Simulation summary

Q: What does DFT (PBEsol) give for the (100) surface of MnFe7 (space group Cmmm) (6.9 Å film) (remark: doubtful)?
A: The E_vac − EF is 3.97 eV.